Computed values

ZrO2:Sc (Pca2₁, 6.25% cation-site substitution, 1.56% of O sites vacant for charge balance) ((001) film at +1% biaxial strain, one quasi-random Zr30Sc2O63 cell, uniform polarization reversal with oxygen crossing the cation planes, through Pbcm) was studied in HSE06 on r2SCAN+rVV10 geometries, where its calculated E_gap (at the transition state) equals 4.7 eV.
Within r2SCAN + Boltzmann transport with a constant mean free path, Ge3 Zr5 (#193) (r2SCAN structure) (remark: this method missed its lab check) is found to have a Hall carrier concentration nH at 295 K (from the magnitude of the mean RH) of 3.17 ×10²² cm⁻³ and a Hall mobility μH at 295 K per nanometer of mean free path of 0.775 cm2/V·s.
the surface reaction SiH3I_ads → SiH3_ads + I_ads on NiSi(111), Ni/Si termination was studied in rev-vdW-DF2 (remark: not checked against measurements), where its ΔEr (each adsorbed species calculated separately) equals -1.36 eV.
A Ga atom (neighbours O at 1.86, 1.87, 1.99 and 2.02 Å; H at 1.65 Å; nearest metal Zn at 2.93 Å; 1.65 Å from the defect) at an O vacancy holding one H (charge -1; as H on metal; the missing O was bonded to 3 In and 1 Ga; nearest metals Ga at 2.0 Å, Ga at 2.2 Å, In at 2.3 Å, In at 2.3 Å and In at 2.9 Å) in amorphous InGaZnO4 (a-InGaZnO4) was studied in HSE06 on r2SCAN geometries (remark: such values missed their lab check; a learned potential made the glass; metals trap two of the electrons, and in HSE06 such forms are almost never as stable as charge +1; includes a lasting rearrangement of the glass), where its C_Q(⁷¹Ga) equals -24.8 MHz and its asymmetry ηQ of the quadrupole coupling tensor equals 0.66.